DFT results

## formation of ring-opened SiSiSi* from cyclo[SiSiSi]* on molybdenum (321)
rev-vdW-DF2 results
remark: not checked against measurements; an adsorbate's atoms are at most weakly bonded to each other
reaction energy at infinite separation of the adsorbed species: -1.52 eV

## amorphous InGaZnO4 of low density (4.75 g/cm³), Ga atom (neighbours O at 1.82, 1.82, 1.85 and 1.90 Å; nearest metal Zn at 3.25 Å; 3.27 Å from the defect) at interstitial H (charge +1; as a hydroxyl; nearest metals Ga at 2.5 Å, Ga at 2.7 Å, In at 2.8 Å, Ga at 3.3 Å and Ga at 3.9 Å)
r2SCAN ΔSCF results
remark: not checked against measurements; a learned potential made the glass; includes a lasting rearrangement of the glass; without the cell's charged background, about 0.2 eV higher per unit of positive charge
Ga 2p core-level binding energy shift relative to the Ga average in the defect-free film: -0.32 eV

## 4-atom Au cluster on the clean buckled-dimer Ge(100)-p(2×2) surface, most stable structure located, not reacted with the substrate
rev-vdW-DF2 results
remark: the same calculation in r2SCAN+rVV10 missed its lab check; may include a change of the surface itself; an atom lies within the surface; rests on an intact structure that is metastable against reacting with the surface; the flat form isn't level
dissociation energy for loss of one atom as an isolated adatom: 0.25 eV

## CHCHCCCH* → CHCHCCC* + H* on Ni/Si-terminated NiSi(111)
r2SCAN+rVV10//rev-vdW-DF2 results
remark: the same calculation in rev-vdW-DF2 missed its lab check
energy barrier for the surface reaction from the adsorbed initial state: 1.97 eV

## amorphous Si28B6P4O75 (BPSG, 3 B : 2 P : 14 Si), reaction P=O + HF → P(F)-OH of one molecule with one P=O bond, at one 1.45 Å bond picked as typical, with the attacked P bonded to O at 1.45, O at 1.57, O at 1.57 and O at 1.58 Å, and the double bond's O to P at 1.45 Å, the 1st of 2 such
rev-vdW-DF2 on r2SCAN+rVV10 geometries results
remark: the same calculation in r2SCAN+rVV10 missed its lab check on reaction energies; the glass is a bond-switching model
net reaction energy E_rxn (reference: molecule in vacuum and empty glass matrix, negative values favorable): -0.15 eV

## non-crystalline Al2O3 carrying 7.2 OH per nm² of surface, F atom (in a molecule with no bond to the surface; bonded to S; F-S 1.55 Å; one of 2 alike) of intact adsorbed SF4, adsorption density 0.90 nm⁻²
PBEsol ΔSCF on r2SCAN+rVV10 geometries results
remark: not checked against measurements; one small patch, and a learned potential made the glass; the surface is metastable, as it has a lower form; partly dissociated, with a bond stretched by over 18%; at best metastable, as a reacted form is lower; less sure, as electrons probably drifted into a level that the hole pulls down
F 1s binding energy shift vs. S-bonded F in gaseous SF4 (F–S bond length 1.56 Å): -0.59 eV

## gaseous ReBr3⁺, quartet, cation of: rhenium tribromide
ωB97X-D3(BJ) results
E_ZPE: 0.075 eV

## clean Ru(0001), reaction MoCl5 → MoCl4* + Cl*, supercell area of 1.01 nm²
optB88-vdW//r2SCAN+rVV10 results
remark: not checked against measurements
ΔE, separated reactants → adsorbed products, annealed surface: -5.75 eV